Simulation summary

crystal  theory  remark  ΔE (vs. P3221 phase) [meV/atom]
fluorite-type SiO2  DFT-r2SCAN  doubtful: it includes the strain energy of another functional's geometry  1306